TiPdGe in P-62m, Pb-for-Ge substitution (Pb_Ge) (next to 6 Pd and 3 Ti), 11.1% Pb doping by PBEsol (remark: doubtful: the average over energy may be far from the value at the Fermi level itself, and can even change the other way) -> near-Fermi-level density of states (DOS, window half-width ≈ 0.4 eV) 0.639 states/eV per atom
TaMoS2Se2 in P2/m by rVV10 -> near-Fermi-level density of states (DOS, window half-width ≈ 0.4 eV) 0.548 states/eV per atom, arithmetic mean of the Voigt and Reuss shear moduli 27.03 GPa, VRH Young's modulus 68.87 GPa, isotropic Poisson ratio (VRH) 0.274
Mg8LaZn4 in I4/mmm, Al-for-Zn substitution (Al_Zn) (site 1 of 2), 1-in-16 replacement by HSE06 (remark: doubtful) -> near-Fermi-level density of states (DOS, window half-width ≈ 0.4 eV) 0.260 states/eV per atom
WC-type hafnium monosulfide, Br-for-S substitution (Br_S), 1-in-18 replacement by r2SCAN -> near-Fermi-level density of states (DOS, window half-width ≈ 0.4 eV) 0.239 states/eV per atom